DFT results

Calculations on a neutral Br-on-I antisite in Mn2Cl2BrI (space group Cm) (24-atom cell) with r2SCAN+rVV10 yield an average outward breathing displacement of the defect's nearest neighbours of -0.021 Å and a largest atomic shift in the host crystal of 0.024 Å.
With DFT (LDA), we obtain for the neutral V$_\text{Co}$ defect in Ru$_2$CoNi$_3$Al$_6$ (space group P3m1, no. 156) (48-atom supercell, referenced to the pure elements) (remark: doubtful: it includes the strain energy of another functional's geometry) an E$_f$ of 1.49 eV.
Calculations on Se substituting for O (site 1 of 3) in a sheet of AsO2 (1 in 16) with DFT (r2SCAN) yield a substitution energy of 1.82 eV.
With DFT (r2SCAN), we obtain for the Nb$_\text{Sc}$ defect (next to 6 Ag, 2 Bi and 6 Sc) in Sc$_6$Ag$_5$Bi (space group C2/m, no. 12) (1 out of 12) a lattice parameter along the a axis of 8.422 Å, a unit-cell edge length b of 14.70 Å, a unit-cell parameter c of 4.850 Å, an average distance from the dopant site to its 14 nearest neighbors of 3.200 Å and a ΔV/V (per-atom volumes) of -1.319 %.
With DFT (r2SCAN), we obtain for a neutral Mn vacancy in MnRh5Cu2 (space group I4/mmm) (32-atom cell, from the pure elements) an E$_f$ of 2.86 eV.
With DFT (r2SCAN), we obtain for ZrNb3C2N2 (space group P4/mmm) an electronic density of states near the Fermi level (within about 0.4 eV) of 0.383 states/eV per atom.
With r2SCAN+D3(BJ), we obtain for orthorhombic SiP$_2$ (space group Pnma, no. 62) a m$_h$* (harmonic average over directions) of 0.731 m₀.
Calculations on Zr$_2$Ti$_2$CrN$_5$ (space group I4mm, no. 107) with PET-OMat-S (machine-learned potential) (remark: not the ground state) yield a softest optical mode frequency at q = 0 (negative if unstable) of 100.2 cm^-1.